* a-InGaZnO4 model prepared by cooling at 3 K/ps, O atom (neighbours Ga at 1.81 Å (which has 4 O), Ga at 1.85 Å (4 O), Zn at 1.95 Å (4 O)), defect-free, quenched sample 4: HSE06 ΔSCF on r²SCAN geometries (remark: not checked against measurements; a learned potential made the glass) O 1s core-level binding energy shift relative to the O average in the defect-free film -0.12 eV